{"compound": "InIr3", "space_group": "Pm-3m, #221", "method": "optB86b-vdW", "K0 [GPa]": 263}
{"compound": "SrMgAsH", "space_group": "P3m1", "method": "GGA-PBEsol", "remark": "doubtful: it relaxed to a cell whose proportions differ from the given one's by over 8%", "K0 [GPa]": 36}
{"compound": "Al6TiLu", "space_group": "P4/mmm, #123", "method": "GGA-PBEsol", "K0 [GPa]": 98}
{"compound": "GaAgRbF6", "space_group": "C2, #5", "method": "GGA-PBEsol", "K0 [GPa]": 29}
{"compound": "Sc3BiSeTe5", "space_group": "Cm", "method": "rVV10", "K0 [GPa]": 32}
{"compound": "BiScKCsS4", "space_group": "P2/m, #10", "method": "GGA-PBEsol", "K0 [GPa]": 47}
{"compound": "HfY2MgO6", "space_group": "R-3, #148", "method": "PET-OMAD-S+D3(BJ) (machine-learned potential)", "K0 [GPa]": 109}
{"compound": "Li7Co", "space_group": "I4/mmm, #139", "method": "GGA-PBEsol", "K0 [GPa]": 19}
{"compound": "InZrSeS", "space_group": "R3m, #160", "method": "GGA-PBEsol", "K0 [GPa]": 43}
{"compound": "NbMnGa", "space_group": "I4mm", "method": "PET-OMat-S (machine-learned potential)", "K0 [GPa]": 120}
{"compound": "GaSeS", "space_group": "Pmna, #53", "method": "PET-OMat-S (machine-learned potential)", "K0 [GPa]": 24}
{"compound": "ZnMgBa", "space_group": "P4/nmm, #129", "method": "GGA-PBEsol", "K0 [GPa]": 20}
{"compound": "Ga2InSbAs2", "space_group": "Cm, #8", "method": "GGA-PBEsol", "K0 [GPa]": 58}
{"compound": "MgZnCdO3", "space_group": "P1", "method": "GGA-PBEsol", "K0 [GPa]": 121}
{"compound": "Al2LuN3", "space_group": "Imm2, #44", "method": "PET-OMat-S+D3(BJ) (machine-learned potential)", "K0 [GPa]": 167}
{"compound": "YSeCl", "space_group": "F-43m, #216", "method": "GGA-PBEsol", "K0 [GPa]": 66}